* clean AlAs(110), reaction P2(g) → P2* (adsorption of a growth species), 1.36 nm² cell: r2SCAN+rVV10 change in the cell's outward dipole (with the molecule adsorbed, from the slab before adsorption) -0.08 e Å
* AlN(112̄0), otherwise clean, reaction NH3(g) + Cl* → NH2* + HCl(g) (exchange with a surface group; the molecule's H atom bonds to the surface group's Cl atom, and the rest of the molecule stays on the surface) at a surface Al atom, a neighbouring N bears H, 1.07 nm² cell: r2SCAN+rVV10 change in the cell's outward dipole (after the step, with any gaseous product gone, from the surface before the step) 0.36 e Å